DFT results

compound  symmetry  case  theory  remark  result
Ru(0001)-(2×2) with 0.25 ML of O in hcp sites  -  Cl atom (bonded to Mo, and to Ru of the surface) of intact adsorbed MoOCl4, coverage 0.99 × 10¹⁴ cm⁻²  r2SCAN on r2SCAN+rVV10 geometries  at best metastable, as a reacted form is lower  Bader charge of Cl (ground state) -0.53 e; Bader charge of Cl (with the core hole, counting its charge) 0.00 e; adsorbate's gain of Bader electrons with the core hole (which overstates the charge transfer) 0.63
a-In–Ga–Zn–O with cation ratio In:Ga:Zn = 1:2:1  -  O atom (neighbours Ga at 1.82 Å (which has 4 O), Ga at 1.96 Å (6 O), Zn at 1.97 Å (5 O)), defect-free quenched configuration #3, spectral broadening 1 eV, measured ZnO peak used as the energy calibration standard  r2SCAN with half a core hole  not checked against measurements; a learned potential made the glass  peak cross-section of the O K-edge absorption (1st of 3 peaks) 1.07 Mb; peak cross-section of the O K-edge absorption (2nd of 3 peaks) 1.12 Mb; peak cross-section of the O K-edge absorption (3rd of 3 peaks) 0.75 Mb
reaction Mo(C6H6)(CO)3* → Mo(cyclo[CCHCHCHCHCH])(CO)3* + H* on Mo(110) precovered with 11.4 O per nm²  -  1.75 nm² surface supercell  optB88-vdW//rev-vdW-DF2  this method puts whole depositions too far uphill; the layer rearranges into a higher form than its reference, and a lower one may exist; the layer has a lower arrangement that the search missed  reaction energy (each species adsorbed separately) 0.41 eV
N on O's site in amorphous InGaZnO4 (cooled at 270 K/ps)  -  at an O site originally bonded to Ga at 1.88 Å, In at 2.08 Å, Zn at 2.28 Å, In at 2.36 Å  HISS  a learned potential made the glass; not checked against measurements, and a related check on crystals missed; a single hole may be bound too weakly; one site in one model; includes a lasting rearrangement of the glass  transition level below conduction band (+1/0) 1.86 eV; transition level above valence band (+1/0) 1.64 eV
oxygen vacancy near the a-Al₂O₃/a-In₃GaZn₂O₈ interface  -  site with 1 Al, 1 Ga and 1 In neighbors in amorphous In₃GaZn₂O₈, 0.1 Å away from interface 1  HISS  one site in one model; a lower structure may be missing; the same calculation in HSE06 missed its lab check  effective correlation energy U (charge +1) -1.48 eV
the gas-phase reaction CrF4 → CrF3 + F  -  -  a collision-limit estimate on CCSD(T)//PBE0-D3(BJ)  not checked against measurements  log10 of an upper bound on the high-pressure rate constant in s⁻¹ (200 °C) -21.9; log10 of an upper bound on the high-pressure rate constant in s⁻¹ (300 °C) -15.0; log10 of an upper bound on the high-pressure rate constant in s⁻¹ (400 °C) -10.2
amorphous In-Ga-Zn oxide (In:Ga:Zn = 1:3:2)  -  Ga atom (bonded to 5 O; to 4 O without the defect; 3.84 Å from the defect) at an O vacancy holding one H (charge -1; as H on metal; the missing O was bonded to 1 In, 1 Ga and 1 Zn; nearest metals Zn at 1.8 Å, In at 2.3 Å, Ga at 2.8 Å, Zn at 3.2 Å and Ga at 3.5 Å)  LAK on r2SCAN geometries  such values missed their lab check; a learned potential made the glass; metals trap two of the electrons, and in HSE06 such forms are almost never as stable as charge +1; includes a lasting rearrangement of the glass  quadrupole coupling C_Q of ⁷¹Ga -15.2 MHz
Co(0001) (clean surface)  -  reaction Ru(EtCp)2 → Ru(EtCp)* + EtCp* (Ru(EtCp)2 = bis(ethylcyclopentadienyl)ruthenium) at a full inhibitor layer of acetic acid (bound by AcOH → C2H3O2* + ½ H2; 6.8 per nm²), 1.47 nm² supercell, gas pressure 10 Pa  transition-state theory on rev-vdW-DF2//r2SCAN+rVV10  not checked against measurements; a structure isn't fully relaxed; a surface atom is drawn up, over an unknown barrier; from a constrained structure, not a true saddle; with estimated vibrations  log10 of the rate constant of the reaction from the adsorbed state in s⁻¹ (250 °C) -39.1
In₂O₃ in the amorphous phase  -  In atom (neighbours O at 2.04, 2.10, 2.13 and 2.25 Å; nearest metal In at 3.13 Å; 3.85 Å from the defect) at an O vacancy (charge +2; the missing O was bonded to 4 In; nearest metals In at 2.1 Å, In at 2.2 Å, In at 2.3 Å, In at 2.7 Å and In at 3.5 Å)  HSE06 on r2SCAN geometries  such values missed their lab check, which had only other elements; a learned potential made the glass; the structure isn't a minimum in HSE06; includes a lasting rearrangement of the glass  quadrupole coupling C_Q of ¹¹⁵In -388 MHz; field-gradient asymmetry η 0.76
Al₂SiO₅ glass  -  reaction Si-O + HF → Si-F + H-O of one molecule with one Si-O bond, with the unreacted molecule near a typical 1.63 Å bond between the Si to be attacked (4 O neighbors) and the leaving O (2 Si neighbors, bond angle 170°)  r2SCAN+rVV10  a learned potential made the glass; other bonds change too  distance from the attacked Si to the leaving O 1.70 Å; distance from the attacked Si to the molecule's F 3.51 Å; distance from the molecule's F to the transferred H 1.04 Å; distance from the leaving O to the transferred H 1.37 Å
bilayer-stepped 4H-SiC(0001̄), otherwise H-saturated  -  reaction SiCl2(g) + CH3* → CH2(SiHCl2)* (insertion in a surface bond) at a surface Si atom at a step's edge, co-adsorbed H on an adjacent Si, slab supercell with 2.62 nm² surface area per side  RPBE//r2SCAN+rVV10  not checked against measurements  activation barrier (from the adsorbed state) 1.92 eV; transition-state energy (relative to the separated reactants) 1.96 eV; reverse barrier 3.08 eV; overall barrier (largest rise from any state to a later one) 1.96 eV
amorphous In-Ga-Zn oxide (In:Ga:Zn = 4:2:3)  -  O atom (bonded to 3 In and 1 Zn at 2.05 to 2.38 Å), defect-free, quenched sample 4  LAK on r2SCAN geometries  such values missed their lab check; a learned potential made the glass  quadrupole coupling C_Q of ¹⁷O 2.15 MHz
the reaction Ta(NH2)(HF)F3* → Ta(NH2)F3* + HF* on N-terminated ε-TaN(10-11)  -  -  harmonic transition-state theory on optB88-vdW//rev-vdW-DF2  the same calculation in rev-vdW-DF2 missed its lab check on barriers; freeing the products takes more than this barrier; a reactant or product has no intact minimum  log10 of the forward rate constant in s⁻¹ (200 °C) 11.6; log10 of the forward rate constant in s⁻¹ (300 °C) 11.8; log10 of the forward rate constant in s⁻¹ (400 °C) 12.0
amorphous InGaO_x (In/Ga = 1/1)  -  Ga atom (bonded to 5 O at 1.88 to 2.13 Å), sample 1, generated by quenching, no defect introduced  LAK on r2SCAN geometries  such values missed their lab check; a learned potential made the glass  quadrupole coupling C_Q of ⁷¹Ga 12.6 MHz
wurtzite AlN with substitutional Hf (4.17% of cations) and substitutional C (4.17% of anions)  -  zero stress, one Al₄₆Hf₂C₂N₄₆ special quasirandom structure (SQS)  DFT-LDA  the same calculation in HSE06 missed its lab check  computed band gap (counting any defect levels) 3.50 eV
wurtzite AlN with substitutional Zn on 12.5% of cations, charge-compensated by N vacancies on 4.17% of the N sublattice  -  cell relaxed to zero stress, single Al₄₂Zn₆N₄₆ SQS, lowest-energy polarization inversion path found with no imposed uniformity, 48 f.u.  DFT-LDA  not checked against measurements  switching barrier 79.5 meV per formula unit
surface-hydroxylated (0001) α-Al₂O₃ (areal density of bridging OH = 15.3 nm⁻²)  -  Br atom (bonded to Al; accepting an H bond from O; one of 3 alike) of intact adsorbed AlBr3, coverage 0.73 × 10¹⁴ cm⁻²  r2SCAN ΔSCF on r2SCAN+rVV10 geometries  its lab check passed, but had no case like this  core-level Br 3d5/2 binding energy (from the vacuum level of the adsorbate-free surface, calibrated to one measured line) 72.24 eV
CoSi2  Fm-3m  Si vacancy  RPBE + transition-state theory with r2SCAN vibrations  the same calculation in r2SCAN missed its lab check on diffusion in compounds; the vibrations may not be converged with the k-points  log10 of the defect's own diffusion coefficient in cm²/s at 300 °C -15.3
I atom transfer from adsorbed SiIOCH(CH₃)₂ to the Si-terminated C54-TiSi₂(111) surface, leaving SiOCH(CH₃)₂*  -  -  harmonic transition-state theory on rev-vdW-DF2  this method missed its lab check on barriers; no saddle, as the path falls straight to the products  log10 of the forward rate constant in s⁻¹ (200 °C) 9.3; log10 of the forward rate constant in s⁻¹ (300 °C) 9.9; log10 of the forward rate constant in s⁻¹ (400 °C) 10.3; log10 of the backward rate constant in s⁻¹ (300 °C, per site at unit coverages) 9.8
cubic Mo₃Al intermetallic  Pm3̄n  free-standing 0.6 nm diameter [111] nanowire, 16 atoms per unit cell, composition Al₄Mo₁₂, T = 300 K, transport along the wire axis  RPBE on rescaled r2SCAN geometries  not checked against measurements; functionals differ widely on its moments; its moments gain little, and may vanish with more k-points  ballistic conductance (Fermi level shifted by -0.2 eV) 1.04 G₀; ballistic conductance (Fermi level shifted by -0.1 eV) 0.878 G₀; ballistic conductance (Fermi level shifted by +0.1 eV) 0.597 G₀; ballistic conductance (Fermi level shifted by +0.2 eV) 1.07 G₀
gaseous GeCl3(O2CH)  -  name: trichloro(formato)germane  ωB97M-V//ωB97X-D3(BJ)  -  O 2p share of the orbital emptied by vertical ionization 78 %; Cl 3p share of the orbital emptied by vertical ionization 11 %; H 1s share of the orbital emptied by vertical ionization 8 %; root-mean-square radius of the orbital emptied by vertical ionization 1.7 Å
Au_Se in free-standing monolayer 1T-PtSe₂  -  -  HSE06 hybrid DFT  such sites, shapes and spins missed their lab check  net spin moment (charge +1) 0.0 μB; distance from the Au atom to its nearest neighbour, Pt (charge +1) 2.64 Å; Bader charge of the Au atom (charge +1) 0.02 e; net spin moment (charge 0) 1 μB; distance from the Au atom to its nearest neighbour, Pt (charge 0) 2.63 Å; Bader charge of the Au atom (charge 0) 0.01 e
sandwich of non-crystalline HfO₂ between TiN(111) slabs (oxygen content raised by 5.2 atoms per nm²)  -  Ti atom (bonded to 6 N at 2.07 to 2.16 Å; 2.3 Å into the electrode from the electrode's outer plane) in a stack  r2SCAN ΔSCF  atoms' shifts narrowly missed their lab check; one small model of the interface; the stack has a lower, rebuilt form  core-level Ti 2p3/2 binding energy (from the Fermi level, calibrated to one measured line) 455.21 eV; core-level Ti 2p binding-energy shift (relative to the mean line inside the electrode) 0.00 eV
SiHMe3 adsorbed on a free monolayer of MoS2, with one top S in 16 missing  -  non-dissociative adsorption, θ = 0.72 nm⁻²  r2SCAN+rVV10  -  shortest nonbonded distance from adsorbate H to surface Mo 3.53 Å
Cu₂O/Cu(110) interface with fcc Cu and a thin melt-quenched Cu₂O layer  -  39×10¹⁴ atoms/cm² in the layer, 2-sample average, 108 Å² lateral cell  PBEsol + Boltzmann transport  the same calculation in r2SCAN missed its lab check; a learned potential made the layer  diffuseness 1 - p of electron scattering (share of drift momentum lost, 0 if specular) 0.626; added resistivity times thickness per surface of a thick film (averaged over current directions) 8.20 μΩ cm nm; added resistivity times thickness per surface of a thick film (current along [1-10]) 7.77 μΩ cm nm; added resistivity times thickness per surface of a thick film (current along [001]) 8.63 μΩ cm nm
amorphous Al2O3 on amorphous InGaZn4O7  -  O atom (bonded to 1 H at 0.97 Å and 2 Al at 1.87 to 1.88 Å; bonded to the added H; 2.7 Å into the amorphous Al2O3 from the interface) at an O vacancy with added 2 H (charge +4; 1.6 Å into the amorphous Al2O3 from the interface) in a stack  HSE06 hybrid DFT  one small model of the interface; includes a wider rearrangement of the stack; atoms move off their sites; the passivant doesn't stay bonded at the defect  intrinsic-atomic-orbital (IAO) charge of O (ground state) -0.78 e
a-In–Ga–Zn–O with cation ratio In:Ga:Zn = 5:1:3  -  O atom (neighbours Zn at 1.92 Å (which has 4 O), Ga at 1.94 Å (5 O), In at 2.19 Å (5 O), In at 2.35 Å (6 O); 3.21 Å from the defect) at an O vacancy (charge +2; the missing O was bonded to 1 Ga and 2 Zn; nearest metals Zn at 2.4 Å, Ga at 2.5 Å, Zn at 2.7 Å, Zn at 3.0 Å and Zn at 3.4 Å), smeared by 1 eV, energy axis anchored to the peak position measured for ZnO  r2SCAN with a full core hole  such values missed their lab check; a learned potential made the glass; includes a lasting rearrangement of the glass  onset of the O K-edge absorption (where the cross-section reaches 0.25 Mb) 531.99 eV; centroid of the O K-edge absorption (over 528 to 548 eV) 538.54 eV; peak energy of the O K-edge absorption (1st of 3 peaks) 534.2 eV; peak energy of the O K-edge absorption (2nd of 3 peaks) 536.4 eV; peak energy of the O K-edge absorption (3rd of 3 peaks) 538.1 eV
clean (111)A surface of GaAs with 2×2 reconstruction  -  neutral P atom on As's site, surface cell area 1.66 nm²  r2SCAN+rVV10  -  mean length of the P atom's bonds to the host (in the second atomic layer (a fourfold site)) 2.41 Å; mean length of the P atom's bonds to the host (in the second atomic layer (a threefold site)) 2.33 Å; mean length of the P atom's bonds to the host (in the fourth atomic layer) 2.38 Å; mean length of the P atom's bonds to the host (in the sixth atomic layer) 2.37 Å
the gas-phase reaction MoCpH(CO)3 + NH3 → MoCp(NH2)(CO)3 + H2  -  -  transition-state theory on CCSD(T)//PBE0-D3(BJ)  not checked against measurements; the barrier from the reactants' complex may be much higher  log10 of the rate per molecule in s⁻¹ under 100 Pa of the co-reactant (200 °C) -28.2; log10 of the rate per molecule in s⁻¹ under 100 Pa of the co-reactant (300 °C) -22.8; log10 of the rate per molecule in s⁻¹ under 100 Pa of the co-reactant (400 °C) -19.0
single Re atom on suspended 1H-MoS₂ monolayer with a 21.8° 5-7 tilt grain boundary having Mo-Mo bonds  -  -  HSE06+rVV10 on r2SCAN+rVV10 geometries  the same calculation in r2SCAN+rVV10 missed its lab check; the saddle is unconfirmed; a second code binds it more weakly  energy relative to the free atom (at the transition state for passing through) -5.72 eV
gas-phase reaction TiCp(NMe2)3 + NH3 → Ti(NH2)(NMe2)3 + CpH  -  -  transition-state theory on PBE0-D3(BJ)  not checked against measurements; the barrier from the reactants' complex may be much higher  log10 of the rate per molecule in s⁻¹ under 100 Pa of the co-reactant (200 °C) -8.3; log10 of the rate per molecule in s⁻¹ under 100 Pa of the co-reactant (300 °C) -6.4; log10 of the rate per molecule in s⁻¹ under 100 Pa of the co-reactant (400 °C) -5.0
amorphous In-Ga oxide (In:Ga = 2:1)  -  O atom (bonded to 3 In and 1 Ga at 2.11 to 2.22 Å), defect-free, quenched sample 2  r2SCAN with semicore states  such values missed their lab check; a learned potential made the glass  quadrupole coupling C_Q of ¹⁷O -1.96 MHz